Calculated properties

Formula & Symmetry & System & expt. & Method & Remark & Result \\
\hline
monoclinic Ba$_{2}$MnO$_{3}$ & #15 & - & - & DFT-r2SCAN & - & E$_{form}$ -2.56 eV/atom \\
Cu2MgSnSe4 & I-4 & - & - & derived from HSE06, and from the study of doping limits (r²SCAN+rVV10, against HSE06's band edges) & - & energy difference between the n-type and p-type doping limits 0.47 eV \\
tetragonal Ag$_{2}$HgSiSe$_{4}$ & #121 & - & - & DFT-r2SCAN & - & crystal density 6.10 g/cm³; energy relative to the most stable decomposition products 15 meV/atom; cohesion energy 2.94 eV/atom \\
zincblende aluminum antimonide & - & - & - & a search for surface states (r²SCAN+rVV10) & - & calculated energy depth to which empty surface states extend into the bandgap 0.54 eV; calculated extent of occupied surface states into the band gap 0.00 eV; calculated part of the energy gap E$_{g}$ taken up by surface states 0.54 eV \\
monoclinic Sr$_{7}$Mg$_{16}$CrO$_{24}$ & #8 & - & - & DFT-r2SCAN & the magnetic order is undecided & net magnetic moment μ 0.08 Bohr magnetons per atom \\
FeB-type hafnium monosilicide & - & - & formation enthalpy -142.26 kJ/mol & DFT-r2SCAN & - & E$_{form}$ -0.86 eV/atom \\
tetragonal spinel manganese orthotitanate & - & - & - & r²SCANh & - & calculated energy band gap 2.26 eV \\
(311) spinel cadmium ferrite surface & #227 & - & - & r²SCAN+U & may be polar & γ$_{surf}$ 1.28 J/m² \\
hexagonal tricopper silicide (Cu$_{3}$Si) & #194 & - & - & DFT-r2SCAN & - & mean atomic volume 11.7 Å³/atom \\
monoclinic Pb$_{2}$WO$_{5}$ & #12 & - & - & G0W0@r²SCAN (with r²SCAN's spin-orbit coupling added) & - & minimum vertical band gap from one-shot GW with spin-orbit coupling 4.76 eV; lowest direct bandgap relative to the fundamental bandgap (one-shot GW with spin-orbit interaction) 0.32 eV \\
tetragonal zirconia & - & - & band gap 5.8 eV (tetragonal); ZrO2 (tetragonal, P42/nmc): smallest direct gap 5.87 eV (film, nanostructure, 5 nm layers in Al2O3 nanolaminate, Al2O3 absorption subtracted, optical transmission and reflection) & DFT-HSE06 & - & calculated minimum direct band gap 5.80 eV; calculated SOC-corrected band gap 5.71 eV \\
rhombohedral CaLa$_{2}$SnO$_{6}$ & #148 & - & - & DFT-r2SCAN & - & mean atomic volume 14.5 Å³/atom \\
(111) L12 trinickel aluminide surface & - & - & - & DFT-r2SCAN & - & γ$_{surf}$ 2.12 J/m² \\
(110) distorted infinite-layer CaFeO$_{2}$ surface & - & - & - & band alignment (HSE06, as a correction to r²SCAN) & about 2.1 eV more on a face of like energy & HSE06 conduction band offset relative to InP 0.79 eV \\
Mn5Co3 & Cmmm & - & - & DFT-r2SCAN & 47% if the elements aren't told apart & relative area of the most exposed facet family in the Wulff construction 30 % \\
tetragonal MgBeSn$_{2}$As$_{4}$ & #82 & - & - & r²SCAN+rVV10 & - & energy cost of the most favourable interchange of two atoms of different species 0.05 eV \\
pyrite-type lead dioxide & #205 & - & - & vdW-DF-cx & - & net magnetic moment μ 0.00 Bohr magnetons per atom \\
(311) cubic Sc$_{2}$RhGa surface & #225 & - & - & r²SCAN+rVV10 & - & γ$_{surf}$ 1.72 J/m² \\
KAlTe2 & I4/mcm & (110) surface & - & DD-RSH-CAM, as a correction to r²SCAN & - & electron affinity (EA) from the DD-RSH-CAM hybrid functional 1.05 eV; ionisation potential of the most stable crystal face calculated with DD-RSH-CAM 4.03 eV \\
(211) cubic CaPtSi surface & #198 & - & - & DFT-r2SCAN & - & γ$_{surf}$ 1.26 J/m² \\
wolframite-type scandium tantalate & - & - & - & DFT-HSE06 & - & E$_{form}$ -3.34 eV/atom \\
Ca3PbTi8F40 & Cm & (010) surface & - & DFT-r2SCAN & - & γ$_{surf}$ 0.25 J/m² \\
cubic LiTiIrAl & #216 & - & - & DFT-r2SCAN & - & largest local moment 0.37 μB; net magnetization 0.13 T; abs(P(E$_{F}$)) 1 %; energy gain of the FM state over the most stable alternative spin configuration 9 meV per magnetic atom \\
NdRh2As & No. 63 & - & - & DFT-r2SCAN & - & crystal density 9.33 g/cm³; energy relative to the most stable decomposition products -17 meV/atom; Fermi-level density of states 0.47 per eV per atom \\